| formula | symmetry | system | theory | remark | result |
|---|---|---|---|---|---|
| sapphire (aluminum oxide) | - | nearest-neighbor Zn$_{Al}$–Hf$_{Al}$ pair, charge -1, spin 1/2, about C1 symmetry, nucleus: Zn with 6 O at 1.91 to 2.25 Å, part of the defect, 2.82 Å from the atom with the most spin | PBEsol on HSE06 geometries | the isotropic part lacks core polarization | isotropic part of the zinc-67 hyperfine coupling 23.9 MHz; axial hyperfine parameter b(⁶⁷Zn) (where A∥ = a + 2b) 0.47 MHz |
| monoclinic hafnia | P2$_1$/c | nearest-neighbor v$_{O}$–W$_{Hf}$ pair, 4-fold Hf-coordinated O site, mean distance 2.20 Å, total magnetic moment 2 μB for q = 0 and 3 μB for q = -1, metastable configuration for q = -1 | r2SCAN | - | mass-weighted atomic displacement between the relaxed 0 and -1 charge states 2.49 amu^½ Å; peak atomic displacement for the 0/-1 charge-state pair 0.14 Å |